formula & system & functional & remark & result \\
\hline
am-Al2O3 with a surface OH concentration of 7.2 per nm² & surface O atom (bonded to H and 2 Al; donating an H bond to O; 2.5 Å below the adsorbate-free surface's top heavy atom) beside intact adsorbed GaMe3, at a coverage of 0.90/nm² & HSE06 ΔSCF on r²SCAN+rVV10 geometries & its lab check passed, but had no case like this; one small patch, and a learned potential made the glass; the surface is metastable, as it has a lower form; a bond of the surface opens & EB(O 1s) (adsorbate-free surface E_vac = 0, calibrated to one experimental line) 537.92 eV; ΔBE(O 1s) vs. the substrate peak 1.93 eV \\
bare Ir(111) & O atom (bonded to C; O-C 1.17 Å; one of 3 alike) of intact adsorbed Mo(CO)6, coverage 0.98 per nm² & PBEsol ΔSCF on r²SCAN+rVV10 geometries & its lab check passed, but had no case like this; at best metastable, as a reacted form is lower & oxygen 1s electron binding energy below the Fermi level after calibration against a single experimental peak 531.21 eV \\
SiO2(101) (α-cristobalite, single SiOH: 4.9 nm⁻²) & surface O atom (bonded to Si, and to Mo of the adsorbate; 0.5 Å below the adsorbate-free surface's top heavy atom) beside the adsorbed product of the step O-MoCl4* + NH3 → O-MoCl3(NH2)* + HCl (earlier: MoCl5 binds at O-H and loses Cl as HCl), at a coverage of 0.61/nm² & r²SCAN ΔSCF on r²SCAN+rVV10 geometries & its lab check passed, but had no case like this; the product may have lower forms & EB(O 1s) (adsorbate-free surface E_vac = 0, calibrated to one experimental line) 538.35 eV; ΔBE(O 1s) vs. the substrate peak 0.37 eV; initial-state O 1s chemical shift referenced to the substrate signal 1.55 eV; relaxation contribution to the O 1s chemical shift with respect to the substrate peak -1.18 eV \\
clean (-111)-oriented monoclinic HfO2 surface & O atom (in C5HF6O2; bonded to C, and to Hf of the surface; one of 2 alike) of reacted hexafluoroacetylacetone (enol) (split into C5HF6O2 (on Hf) and H (on O)), at a coverage of 0.76/nm² & HSE06 ΔSCF on r²SCAN+rVV10 geometries & its lab check passed, but had no case like this; other products may be lower; less sure, as electrons probably drifted into a level that the hole pulls down & EB(O 1s) (adsorbate-free surface E_vac = 0, calibrated to one experimental line) 537.38 eV; ΔBE(O 1s) vs. the substrate peak 1.90 eV \\
pristine surface of amorphous InGaZnO4 & surface O atom (bonded to Ga, Zn and In, and to Mo of the adsorbate; 1.9 Å below the adsorbate-free surface's top heavy atom) beside intact adsorbed MoO2Cl2, at a coverage of 0.86/nm² & HSE06 ΔSCF on r²SCAN+rVV10 geometries & its lab check passed, but had no case like this; one small patch, and a learned potential made the glass; partly dissociated, with a bond stretched by over 18%; at best metastable, as a reacted form is lower & EB(O 1s) (adsorbate-free surface E_vac = 0, calibrated to one experimental line) 536.38 eV; ΔBE(O 1s) vs. the substrate peak 0.33 eV \\
Ru(0001), with a quarter layer of O in hcp hollows (2×2) & O atom (bonded to O, and to Ru of the surface) of intact adsorbed O2, coverage 0.99 per nm² & RPBE ΔSCF on r²SCAN+rVV10 geometries & at best metastable, as a reacted form is lower & oxygen 1s electron binding energy below the Fermi level after calibration against a single experimental peak 530.44 eV \\
dimerized Si(100) (2×1) with a monolayer of H, one on each dimer atom & O atom (in C3H6O2; bonded to C, and to Si of the surface) of reacted EtCOOH (inserted into a surface Si-Si bond), at a coverage of 0.85/nm² & HSE06 ΔSCF on r²SCAN+rVV10 geometries & other products may be lower & EB(O 1s) (adsorbate-free surface E_vac = 0, calibrated to one experimental line) 536.30 eV \\
clean (-111)-oriented monoclinic ZrO2 surface & O atom (bonded to H and C, and to Zr of the surface; donating an H bond to O) of intact adsorbed iPrOH, at a coverage of 0.75/nm² & PBEsol ΔSCF on r²SCAN+rVV10 geometries & its lab check passed, but had no case like this & EB(O 1s) (adsorbate-free surface E_vac = 0, calibrated to one experimental line) 537.61 eV; ΔBE(O 1s) vs. the substrate peak 2.27 eV \\